We ran r2SCAN with HSE06 band edges on YPd3/diamond(001) (remark: this method failed its lab check) and found that its E_c − E_F at the interface is 3.95 eV and its E_F − E_v at the interface is 1.34 eV.